Calculated properties

MS2 run on orthorhombic Ba2SiO4 [#62] finished: formation enthalpy = -3.08 eV per atom [measured: formation enthalpy -2287.8 kJ/mol, or -3.3874 eV/atom (298 K)]